DFT results

Compound & Space group & System & expt. & Method & Remark & Electron effective mass m* [m_e] \\
\hline
BaCF & C2/m, monoclinic & under +4.5% shear between [100] and [010] & - & r2SCAN meta-GGA & - & 0.88 \\
C6H18B3Cl6N3Ge3 & R3c, rhombohedral & - & - & TM & - & 0.83 \\
high quartz (SiO2) & - & +1.6% strain along [0001], no Poisson relaxation & SiO2 (amorphous): electron mass 0.5 m_e (film, tunnelling effective mass, thermally grown thin oxide, Fowler-Nordheim tunnelling) & DFT-LDA & - & 0.53 \\
GeH3BCl5NSi & P21/m & - & - & GLLB-SC & - & 3.33 \\
SrMg4O5 (strontium magnesium oxide) & C2/m, monoclinic & (001) biaxial strain, ε∥ = +4.5%, ε⊥ = 0 & - & r2SCAN meta-GGA & - & 0.35 \\
In3GaAl2N6 (indium gallium aluminum nitride) & Cm, monoclinic & - & - & r2SCAN meta-GGA & - & 0.15 \\
NaLiGeTeO6 & R3, rhombohedral & (0001) biaxial strain, ε∥ = +2%, ε⊥ = 0 & - & HSE06 hybrid DFT & - & 0.46 \\
Al3N2As & Cmc21, orthorhombic & - & - & HSE06 hybrid DFT & - & 0.34 \\
Ba2CaTe3 (barium calcium telluride) & P-3m1, trigonal & - & - & r2SCAN meta-GGA & - & 0.38 \\
CsRb3Gd4Te8 & R-3m & - & - & HSE06 hybrid DFT & - & 0.47 \\
SiF4 & C2/c, monoclinic & - & - & HSE06+D3 & - & 0.64 \\
In2AlP2As & Cm, monoclinic & - & - & r2SCAN meta-GGA & - & 0.10 \\
C10H10Cl4N2Pt & C2/m, monoclinic & - & - & rVV10 & - & 2.68 \\
Cs2PtSb2 (cesium platinum antimonide) & Cmcm, orthorhombic & - & - & TASK & - & 0.74 \\
PbFCl & - & free-standing 2D crystal & - & GLLB-SC & - & 0.60 \\
In2Al4As5Sb & P3m1 & - & - & TASK & - & 0.14 \\
C22H12S4 & P-1, triclinic & P = 4 GPa & - & rVV10 & doubtful: the cell isn't fully relaxed & 2.52 \\
ordered Hg0.5Zn0.5O & R-3m, rhombohedral & (10-10) biaxial strain, ε∥ = -2.4%, ε⊥ = 0 & - & r2SCAN meta-GGA & - & 0.40 \\
Pb3ZrHf2O9 (lead zirconium hafnium oxide) & Cm, monoclinic & - & - & DFT (PBEsol) & doubtful & 0.34 \\
PbCdS2 & P3m1 & - & - & r2SCAN meta-GGA & - & 0.42 \\
half-Heusler TiNiGe & F-43m, cubic & +2.4% axial strain in the [111] direction & - & HSE06 hybrid DFT & - & 0.64 \\
C14H12N2O4 & P-1, triclinic & - & - & DFT-LDA & doubtful & 2.99 \\
C6H14Cl2N2O2Zn & P-1 & - & - & rVV10 & doubtful & 4.45 \\
Sr2Ca2MgCdP4 & Cm, monoclinic & +2% strain along [100], no Poisson relaxation & - & DFT (PBEsol) & - & 0.35 \\